DFT results

## 5-layer stack of MoS2 in AbA CaC AbA BaB AbA stacking, atomic planes listed from the bottom, A/B/C for anions and a/b/c for cations
r²SCAN+rVV10 results
remark: not checked against measurements
mean electrostatic potential at layer 5's atoms minus layer 4's (from the bottom): -7.5 mV
electron transfer upward from layer 4 to layer 5: 0.07 ×10¹² cm⁻²

## 5-layer stack of InSe in AbbA BccB CaaC AbbA BccB stacking, atomic planes listed from the bottom, A/B/C for anions and a/b/c for cations
r²SCAN+rVV10 results
remark: not checked against measurements
mean electrostatic potential at layer 5's atoms minus layer 4's (from the bottom): -15.5 mV
electron transfer upward from layer 4 to layer 5: 0.42 ×10¹² cm⁻²